r²SCAN+rVV10 predicts that W4Te7Se [Cm] has an average electron effective mass of 0.62 m0. OFR2 predicts that Pb3SnHgSe5 [R3m] has an average electron effective mass of 0.21 m0. r²SCAN+D3(BJ) gives C10H4O2Se4 [P-1] (remark: doubtful: the cell isn't fully relaxed) an average electron effective mass of 2.57 m0. r²SCAN+rVV10 predicts that SnPtS3Se [Pm] has an average electron effective mass of 0.54 m0. vdW-DF-C09 predicts that alpha-CF4 has an average electron effective mass of 3.31 m0. HSE06+D3(BJ) predicts that C2F6Hg2O6S2 [P-1] (at 3 GPa) (remark: doubtful) has an average electron effective mass of 4.76 m0. WC gives CsPCl6 [F-43m] an average electron effective mass of 1.05 m0. PBEsol gives InBN2 [R3m] an average electron effective mass of 0.17 m0. r2SCAN predicts that MgCu2TiSe4 [I-4] (on the lattice of MgCu2TiS4) (remark: doubtful) has an average electron effective mass of 1.21 m0. r²SCAN+D3(BJ) predicts that InGaAlTe3 [Cm] (+0.8% biaxial strain parallel to (001)) has an average electron effective mass of 0.26 m0. PBEsol predicts that B7N4P3 [I-4m2] (+3% uniaxial strain along [100]) (remark: doubtful: the gap is so narrow that the bands may be inverted) has an average electron effective mass of 0.31 m0. HSE06+D3 gives HgInTeI [P3m1] (-0.8% biaxial strain parallel to (0001)) an average electron effective mass of 0.15 m0.